Mg17Al11Pb(110) surface [Cm]
functional: RPBE
ΔE_N (RPBE): -0.66 eV

rock-salt AgF [Fm-3m], (100) surface
functional: DFT-r2SCAN
ionisation energy: 5.63 eV

NaPt3B [P6/mmm]
functional: DFT-PBEsol
ΔHf: -0.42 eV atom⁻¹

tritin tetroxide [P2_1/c]
functional: DFT-r2SCAN
electronic dielectric constant: 5.61

Co2MnGe(111) surface [P4/mmm]
functional: DFT-r2SCAN
work function: 4.42 eV

Zr30Sn18Si5Sb [R-3m]
functional: DFT-r2SCAN
magnetic moment: 0.00 Bohr magnetons per atom

HfTi2N [P63/mmc], (10-13) surface
functional: DFT-r2SCAN
surface energy: 2.02 J/m2

Eu3CdO(100) surface [Pm-3m]
functional: DFT-r2SCAN
remark: on the Eu2O side of (100), N next to Eu, H to O
dissociative chemisorption energy of NH3 with fragments on neighbouring sites at the r²SCAN level: 0.09 eV

BaLaTe4(20-1) surface [C2/m]
functional: DFT-r2SCAN
work function: 4.11 eV

Nb14S5 [Pnma], interstitial C
functional: DFT-r2SCAN
binding energy (BE) of one additional C atom: 0.90 eV
V(host + one C atom) − V(host): 6.2 Å3
Δμ_tot of the cell upon incorporation of a single C atom: 0.00 Bohr magnetons

ScGa15Mo8O48 [Fmm2]
functional: r²SCANh
computed band gap in the presence of spin-orbit coupling: 1.92 eV
volumetric mass density: 5.88 g/cm³
E_compound − E_competing phases: 86 meV/atom

PbHf(BO3)2 [R-3]
functional: DFT-r2SCAN
shear modulus: 50 GPa
Young's modulus of elasticity: 130 GPa